DFT results

r2SCAN+rVV10 predicts that Mg30HgZnSe31 in P4mm has an energy of formation of -1.4 eV per atom. r2SCAN meta-GGA gives Li4Ba2CaSi2N6 in C2/m a shear modulus of 52 GPa and a Young's modulus of 131 GPa. r2SCAN meta-GGA predicts that SrLaNiO4 in Cmcm has a density of 6.43 g/cm³, an energy above competing phases of 11 meV/atom and a cohesive energy of 5.76 eV/atom. r2SCAN meta-GGA gives W5ReSi12 in P2/m a shear modulus of 194 GPa and a Young's modulus of 457 GPa. r2SCAN meta-GGA gives the (210) surface plane of LiCuAl2 in Fm-3m a work function of 3.5 eV. r2SCAN meta-GGA predicts that the (001) surface plane of ReSb5O12(SO4)4 in P-1 has a semilocal ionisation energy of 9.47 eV and a semilocal electron affinity of 7.43 eV. r2SCAN meta-GGA gives Zr4Mn3Fe3Ni2 in C2/m an energy of formation of -0.3 eV per atom. r2SCAN meta-GGA predicts that the (11-20) surface plane of Cs11TlBi4O12 in R3 has a surface energy of 0.2 J/m². Experiment gives BaMoO4 (I41/a) an optical gap of 4.47 eV (scheelite, powder, ball-milled 30 min at 850 rpm, crystallite size 27 nm, UV-Vis absorption) and an optical gap of 4.5 eV (scheelite, powder, ball-milled 5 h at 500 rpm, crystallite size 24 nm, UV-Vis absorption). HSE06 hybrid DFT gives tetragonal barium molybdate a calculated least direct gap of 5.58 eV and a calculated band gap with spin-orbit coupling of 5.57 eV. r2SCAN+rVV10 predicts that Rb2ZnFe2Te4 in Ibam has a calculated band gap of 1.1 eV. r2SCAN+rVV10 gives the (11-20) surface plane of Sr4Cd2As2Se3 in P-3m1 a surface energy of 0.9 J/m². HSE06 hybrid DFT predicts that CuZnTaTe4 in I222 has a calculated least direct gap of 2.11 eV and a calculated band gap with spin-orbit coupling of 1.65 eV. r2SCAN+U gives the (111) surface plane of mercury(II) molybdate in C2/c an ionization potential of 7.7 eV. r2SCAN meta-GGA predicts that YWSi in P4/nmm has a volume of 19 Å³ per atom. r2SCAN meta-GGA predicts that Hf3CoSi3 in C2/m has a volume of 16 Å³ per atom. DD-RSH-CAM with spin-orbit coupling predicts that La2AlRhO6 in R-3 has a calculated excess of the least direct gap over the band gap by DD-RSH-CAM of 0.00 eV.